First-principles data

## bixbyite In2O3 in Ia-3, No. 206, interstitial hydrogen atom next to an oxygen self-interstitial (H(i)–O(i)), charge 0, spin 1/2, about C1 symmetry, nucleus: In with 6 O at 2.13 to 2.26 Å, 2.5 Å from the atom with the most spin
r²SCAN on HSE06 geometries results
remark: this charge is never the stable one
quadrupolar coupling constant CQ of ¹¹⁵In: 155 MHz
site spin magnetisation (Voronoi-cell integration): -0.004 electrons